Ag1 Co1 Sn4 (#123)
functional: r2SCAN meta-GGA
formation enthalpy: 0.11 eV per atom

Al3 Ba1 Ga1 O8 Sr1 (#143)
functional: PBEsol+D3
remark: doubtful: it includes the strain energy of another functional's geometry
formation enthalpy: -2.97 eV per atom

Co1 In1 Mn2 (#216)
functional: r2SCAN meta-GGA
remark: not the ground state
formation enthalpy: 0.03 eV per atom

Ag2 Pb1 Se2 (#164)
functional: DFT-LDA
formation enthalpy: -0.19 eV per atom

Al1 Ca1 Pt1 (#189)
functional: BLYP
remark: doubtful: it includes the strain energy of another functional's geometry
formation enthalpy: -1.10 eV per atom

Ca1 Ga6 Pd1 (#123)
functional: r2SCAN+rVV10+SOC
formation enthalpy: -0.46 eV per atom

Al4 As3 B1 Sb2 (#160)
functional: HSE06 hybrid DFT
remark: doubtful: it includes the strain energy of another functional's geometry
formation enthalpy: -0.16 eV per atom

Ca2 Cd1 Te3 (#164)
functional: PET-MAD-S 1.6 (machine-learned potential)
formation enthalpy: -1.41 eV per atom